At2I in C2, No. 5; DFT-LDA; V/N 43.0 A^3/atom
TlLiGeF6 in P312, No. 149; r²SCAN+SOC; V/N 15.4 A^3/atom
MoNb3C2N2 in P3m1; SevenNet-0 (machine-learned potential); V/N 11.2 A^3/atom
AlGa2B2Sb5 in R3m, No. 160; DFT (PBEsol); V/N 24.2 A^3/atom
Co5Si in Amm2; DFT (PBEsol) (remark: doubtful: it relaxed to a cell whose proportions differ from the given one's by over 8%); V/N 10.3 A^3/atom
Si5Ge in P3m1, No. 156; PET-OMat-S (machine-learned potential); V/N 20.9 A^3/atom
HgZn2Se2Te in Cm, No. 8; HSE06 hybrid DFT; V/N 27.0 A^3/atom
Nb2TiC2 in R-3m, No. 166; vdW-DF-cx; V/N 12.3 A^3/atom